Simulation summary

[DFT-r2SCAN] Ti3Mn2Pd [P4/mmm]: nearest-neighbour bond length d(Ti–Mn) = 2.51 Å, nearest-neighbour bond length d(Ti–Pd) = 2.74 Å
[DFT-r2SCAN] CaAu3Sb2 [Immm], 121Sb Mössbauer spectrum: mean IS (vs. InSb) = -0.76 mm/s
[DFT-r2SCAN] Pd₃Cu₂B (palladium copper boride) [No. 65]: ħω_p (intraband, unscreened) = 5.57 eV, minimum unscreened ħω_p over polarizations = 5.40 eV, Q_LSP (−ε′/ε″) at 633 nm = 0.47, solar absorptance of an opaque sample = 36 %, visible transmittance T_vis at a film thickness of 10 nm = 28 %, hyperbolic bandwidth = 0.00 eV
[DFT-r2SCAN] La2CoRh4P3 [P-4m2]: C11 = 244 GPa, C12 = 104 GPa, C13 = 126 GPa, C33 = 247 GPa, C44 = 81.8 GPa, C66 = 44.4 GPa
[DFT-r2SCAN] Ba₂In₂O₅ (barium indium oxide) [No. 25]: shear modulus μ = 49.3 GPa, E = 128 GPa, transverse contraction ratio = 0.30, crystallographic density Dx = 6.42 g cm⁻³, bulk modulus = 107 GPa, universal elastic anisotropy index = 0.14
[DFT-r2SCAN] Hf-Mo-Al compound Hf₆MoAl [No. 139]: occupation n_5d per Hf atom = 3.0, centroid of the occupied Hf 5d PDOS (EF = 0) = -1.58 eV, occupation n_4d per Mo atom = 5.5, centroid of the occupied Mo 4d PDOS (EF = 0) = -1.55 eV, occupation n_3p per Al atom = 2.4, centroid of the occupied Al 3p PDOS (EF = 0) = -2.62 eV
[DFT-r2SCAN] Mn2As3 [R-3c]: enthalpy of formation = -0.21 eV/atom
[DFT-r2SCAN] Bi₃MgZn₂O₈ (bismuth magnesium zinc oxide) [No. 2]: mean atomic volume = 14.6 Å³ per atom